| Formula | Method | Remark | Nearest-neighbour distance to Si at the preferred adsorption site [Å] | had at the global-minimum site (zero at the clean surface's outermost atom) [Å] | Bader charge at the most stable site [e] | Adatom spin moment magnitude (Hirshfeld) at the preferred adsorption site [μB] |
|---|---|---|---|---|---|---|
| a single Cl adatom on bare β-Si3N4(0001) | r2SCAN+rVV10 | a lower site may have been missed; the adatom is metastable, as it's lower once it enters or rearranges the surface; the surface is metastable, as it has a lower form | 2.02 | 1.59 | -0.77 | 0.01 |